[HSE06 on r2SCAN geometries] reduced-density amorphous InGaZnO4 (ρ = 5.24 g cm⁻³), O atom (bonded to 2 Ga and 1 Zn at 1.82 to 1.94 Å), melt-quench model no. 7, without defects (remark: such values missed their lab check; a learned potential made the glass): quadrupole coupling C_Q of ¹⁷O = 5.39 MHz